With r2SCAN with HSE06 band edges, we obtain for carbon incorporated on the oxygen sublattice in KTP-type KSnO(PO4) (4a (0.11, 0.82, 0.53)) a (+/2+) charge transition level above the VBM of 1.91 eV, a (+/2+) charge transition level below the CBM of 3.27 eV, a (2−/−) charge transition level above the VBM of 4.94 eV and a (2−/−) charge transition level below the CBM of 0.24 eV.

Calculations on lithium incorporated on the zinc sublattice in Zn2Sn2As3P (C2, No. 5) with r2SCAN+rVV10 with HSE06 band edges yield a (−/0) charge transition level above the VBM of 0.02 eV and a (−/0) charge transition level below the CBM of 0.95 eV.

Calculations on an oxygen self-interstitial in Bi6HfO8(PO4)2 (C2, No. 5) with r2SCAN with HSE06 band edges yield a (+/2+) charge transition level above the VBM of 1.09 eV, a (+/2+) charge transition level below the CBM of 3.02 eV, a (0/+) charge transition level above the VBM of 1.19 eV, a (0/+) charge transition level below the CBM of 2.92 eV, a (−/0) charge transition level above the VBM of 1.21 eV and a (−/0) charge transition level below the CBM of 2.91 eV.

Calculations on Ca vacancy in BaCa(CO3)2 (P21/m) with hybrid DFT (HSE06) (remark: further charges may be stable) yield a (2−/−) charge transition level above the VBM of 1.00 eV and a (2−/−) charge transition level below the CBM of 5.72 eV.

With r2SCAN with HSE06 band edges, we obtain for chlorine incorporated on the oxygen sublattice in baryte (BaSO4) (multiplicity 4, Wyckoff letter c, fractional position 0.19, 0.25, 0.55) a (−/0) charge transition level above the VBM of 3.76 eV and a (−/0) charge transition level below the CBM of 4.36 eV.

With r2SCAN with HSE06 band edges, we obtain for interstitial H in Hg2CdZnS4 (I-42m) a (0/+) charge transition level above the VBM of 1.36 eV and a (0/+) charge transition level below the CBM of 0.01 eV.

With hybrid DFT (HSE06), we obtain for a vacancy on the thorium sublattice in Rb4Th2(P2Se6)3 (P-1, No. 2) (lattice site 2i, frac. coords [0.19, 0.78, 0.28]) a (−/0) charge transition level above the VBM of 1.07 eV, a (−/0) charge transition level below the CBM of 1.27 eV, a (2−/−) charge transition level above the VBM of 1.08 eV and a (2−/−) charge transition level below the CBM of 1.25 eV.

With PBE0, we obtain for scandium incorporated on the hafnium sublattice in o-HfO2 (Pca21, No. 29) a (−/0) charge transition level above the VBM of 1.10 eV.